ordered Si$_{0.75}$Ge$_{0.25}$O$_2$ (C2) | DFT (r2SCAN) (remark: doubtful: it includes the strain energy of another functional's geometry) | ΔE$_{mix}$ vs. P41212 SiO$_2$ and P41212 GeO$_2$ 6.352 meV atom⁻¹
ordered Si$_{0.25}$Ge$_{0.75}$O$_2$ (C2) | PET-OMat-S (machine-learned potential) | ΔE$_{mix}$ vs. P41212 SiO$_2$ and P41212 GeO$_2$ 7.710 meV atom⁻¹